Calculated properties

- InZr4MgC2 (space group P-6m2): PET-OMat-S (machine-learned potential) bulk modulus 93 GPa
- InGa3N2As2 (space group Pm): PBEsol density of states within about 0.2 eV of the Fermi level 0.128 states/eV per atom
- GaRh5P (space group P4/mmm): MACE-MPA-0 (machine-learned potential) (remark: without LO-TO splitting) highest zone-center phonon 316 cm-1
- half-Heusler BiNiY (space group F-43m), +2% biaxial strain in (001), no Poisson relaxation: optB88-vdW (remark: without LO-TO splitting) highest zone-center phonon 168 cm-1